Simulation summary

With DFT (r2SCAN), we obtain for monoclinic Bi$_{4}$O$_{12}$Ti$_{3}$ (remark: signs depend on the cell's orientation) a Pockels coefficient (r53) of 1.87 pm/V, a Pockels coefficient (r31) of 1.62 pm/V, a Pockels coefficient (r21) of -0.31 pm/V and a Pockels coefficient (r11) of -0.15 pm/V. With r2SCAN and r2SCAN+rVV10, we obtain for LiC$_{5}$H$_{3}$O$_{4}$N$_{2}$·H$_{2}$O in P1 (remark: signs depend on the cell's orientation) a Pockels coefficient (r22) of 1.11 pm/V, a Pockels coefficient (r13) of -1.10 pm/V, a Pockels coefficient (r31) of 1.03 pm/V, a Pockels coefficient (r33) of -0.62 pm/V, a Pockels coefficient (r23) of -0.51 pm/V and a Pockels coefficient (r21) of 0.50 pm/V. Calculations on Ag$_{2}$S$_{2}$Se$_{2}$SiSr in C2 with DFT (r2SCAN) (remark: signs depend on the cell's orientation) yield a Pockels coefficient (r22) of 0.74 pm/V and a Pockels coefficient (r52) of 0.40 pm/V. With r2SCAN and r2SCAN+rVV10, we obtain for BeCd$_{4}$Te$_{5}$ in I-4 (remark: signs depend on the cell's orientation) a Pockels coefficient (r41) of -3.49 pm/V, a Pockels coefficient (r63) of -3.39 pm/V, a Pockels coefficient (r13) of -2.69 pm/V and a Pockels coefficient (r51) of -2.67 pm/V. Calculations on La$_{4}$O$_{9}$Sr$_{3}$ in Cc with DFT (r2SCAN) (remark: signs depend on the cell's orientation) yield a Pockels coefficient (r11) of 3.39 pm/V, a Pockels coefficient (r13) of -2.05 pm/V, a Pockels coefficient (r33) of 1.53 pm/V, a Pockels coefficient (r31) of -0.72 pm/V, a Pockels coefficient (r62) of -0.53 pm/V and a Pockels coefficient (r21) of -0.51 pm/V. With DFT (r2SCAN), we obtain for F$_{6}$O$_{4}$STe$_{2}$ in P2$_{1}$2$_{1}$2$_{1}$ (remark: signs depend on the cell's orientation) a Pockels coefficient (r41) of -2.36 pm/V, a Pockels coefficient (r63) of -0.63 pm/V and a Pockels coefficient (r52) of -0.25 pm/V. Calculations on LiC$_{5}$H$_{3}$O$_{2}$N$_{4}$·2H$_{2}$O in P1 with r2SCAN and r2SCAN+rVV10 (remark: signs depend on the cell's orientation) yield a Pockels coefficient (r33) of 0.61 pm/V, a Pockels coefficient (r53) of -0.53 pm/V, a Pockels coefficient (r12) of -0.52 pm/V, a Pockels coefficient (r63) of 0.49 pm/V, a Pockels coefficient (r51) of -0.48 pm/V and a Pockels coefficient (r61) of 0.37 pm/V. With DFT (r2SCAN), we obtain for Nb$_{2}$O$_{11}$Sr$_{6}$ in P1 (remark: signs depend on the cell's orientation) a Pockels coefficient (r31) of 0.06 pm/V, a Pockels coefficient (r53) of -0.05 pm/V, a Pockels coefficient (r51) of 0.03 pm/V, a Pockels coefficient (r33) of -0.02 pm/V, a Pockels coefficient (r42) of 0.01 pm/V and a Pockels coefficient (r63) of 0.00 pm/V.